Calculated properties

ωB97X-D3(BJ) run on gas-phase abstraction reaction of Cl atoms with AlH(CH3)2 to give AlH(CH2)(CH3) and HCl finished: q_Hirshfeld(Al) in product 1 = 0.52 e, r(Cl–H) for the bond formed in the second product = 1.28 Å, Mayer bond order (MBO) of the newly formed Cl–H bond in the second product = 0.99, Hirshfeld charge at the Cl center of the second product = -0.13 e